crystal & space group & case & theory & remark & result \\
\hline
Ag4ZnCdSi2S4Se4 & P1 & - & HSE12s & doubtful: it includes the strain energy of another functional's geometry & mixing energy relative to Ag2ZnSiS2Se2 and Ag2CdSiS2Se2 in the C2 structure 4.267 meV per atom \\
Ge6SSe3Te2 & P1 & neutral Te vacancy (site 1 of 2), pure-element reservoirs, 36-atom supercell & HSE06 & doubtful: it includes the strain energy of another functional's geometry & defect formation energy 1.7 eV \\
CdZn3Te4 & R3m & Ga replacing Cd, 1-in-4 replacement & SevenNet-l3i5+D3(BJ) (machine-learned potential) & - & energy of substitution -0.1 eV \\
MgCdO2 & Pmmn & neutral O vacancy (next to 4 Cd and 2 Mg), pure-element reservoirs, 32-atom supercell & r²SCAN+D3(BJ) & doubtful: it includes the strain energy of another functional's geometry & defect formation energy 4.1 eV \\